First-principles data

Y on Cd's site in Mg3CdTe4 (P-43m) (an ordered alloy) was studied in r2SCAN+rVV10 with HSE06 band edges + a polaron self-interaction correction (remark: this method missed its lab check on levels), where its ZPL for capture of a valence-band hole (initial charge state 0) equals 2.58 eV, its relaxation energy E_rel (hole capture, initial charge 0) equals 0.18 eV, its average phonon energy for hole capture in charge state 0 equals 29 meV, its lower bound on the Huang–Rhys factor S for hole capture in charge state 0 equals 6.2, its classical activation barrier to radiationless hole capture at a centre of charge 0 equals 7.83 eV and its luminescence band width at 300 K for capture of a hole by the defect with charge 0 equals 0.24 eV.
The molybdenum interstitial (Mo_i) in clausthalite (lead selenide) was studied in DD-RSH-CAM (remark: a lower state may be missing; this method missed its lab check on levels), where its ZPL for capture of a valence-band hole (initial charge state +2) equals 0.33 eV, its relaxation energy E_rel (hole capture, initial charge +2) equals 0.30 eV, its average phonon energy for hole capture in charge state +2 equals 11 meV, its lower bound on the Huang–Rhys factor S for hole capture in charge state +2 equals 27.1 and its classical activation barrier to radiationless hole capture at a centre of charge +2 equals 0.00 eV.
Within hybrid DFT (HSE06), platinum on the aluminum site (Pt_Al) in Ga7AlAs8 (F-43m) (alloy with an ordered atomic arrangement) is found to have a ZPL for capture of a valence-band hole (initial charge state -1) of 0.74 eV, a relaxation energy E_rel (hole capture, initial charge -1) of 0.11 eV, an average phonon energy for hole capture in charge state -1 of 23 meV, a lower bound on the Huang–Rhys factor S for hole capture in charge state -1 of 4.8, a classical activation barrier to radiationless hole capture at a centre of charge -1 of 0.89 eV and an E_em (radiative h⁺ capture, initial charge -1) of 0.63 eV.
Within DD-RSH-CAM, interstitial Ar in Al7BN8 (Cm) (an ordered alloy) (remark: the carriers may be the host's own; a lower state may be missing; the guest may have taken a host atom's site; this method missed its lab check on levels) is found to have a ZPL position for electron capture by a center of charge +3 of 4.17 eV, a lattice relaxation energy for electron capture by the +3 charge state of 1.41 eV, a ⟨ħω⟩ (e⁻ capture, initial q = +3) of 95 meV, a Huang–Rhys factor S (lower bound, electron capture, q = +3) of 14.8, a classical barrier height E_b for radiationless electron capture at defect charge +3 of 1.35 eV and a photoluminescence peak energy for radiative recombination of a conduction-band electron with the defect in charge state +3 of 2.76 eV.